First-principles data

With rev-vdW-DF2, we obtain for AlH(CH3) on Al-terminated Al3Ti(110) with 6.4 I atoms per nm² preadsorbed (lateral cell area: 1.4 nm²) (remark: a pose with a barely broken bond is lower; an adsorbed state may be short-lived; the layer has a lower arrangement that the search missed) a shortest adsorbate-to-substrate H–Al bond distance of 1.82 Å, an adsorbate Al–C bond length of 1.95 Å, an adsorbate C–H bond length of 1.10 Å and an adsorbate Al–H bond length of 1.65 Å.